Computed values

compound  symmetry  case  functional  remark  average DOS within approximately ±0.4 eV of the Fermi level [states/eV per atom]
Zr2TiNiSi4  #6  Ga on the Si site (10-fold site), 25% Ga  WC  -  0.548
TaSi  #225  -  LDA  -  0.627
Ag3Zn7  P3m1  Sn substituting for Zn (site 6 of 7), 14.3% Sn  revPBE  doubtful  0.273
Cd3S2Se  #164  -  r2SCAN+D3(BJ)  doubtful: the average over energy may be far from the value at the Fermi level itself, and can even change the other way  0.089